compound  symmetry  functional  volume [Å³ per atom]
Ag1 Bi1 F4  #123  PET-OMAD-S (machine-learned potential)  15
Br2 Cl1 In2 Rb1  #139  PET-MAD-S 1.6 (machine-learned potential)  36
Ag3 Al2 Cd3  #189  PET-OMAD-S (machine-learned potential)  19
Ba2 I1 P1  #166  PBEsol  39
ordered MgTaI0.5Br3.5  #8  rVV10  27
Al2 Pt2 Rh1  #12  PBEsol  15
Al1 Ba1 Rh1 Zr1  #216  PBEsol  20
Au1 Cu1 Ge2 Sr1  #119  PET-OMat-S (machine-learned potential)  21